Calculated properties

Crystal & Space group & Method & Variation of the optical absorption onset with polarisation [eV] & High-frequency dielectric constant ε$_{∞}$ in the independent-particle approximation & Theoretical maximum solar cell efficiency for a film 30 nm thick [%] & abs. coeff. (589 nm) [per μm] \\
\hline
Zn$_{2}$Sn$_{2}$SbP$_{3}$ & C2 & r²SCAN with independent particles and G0W0's gap & 0.17 & 11.53 & 10.2 & 10.37 \\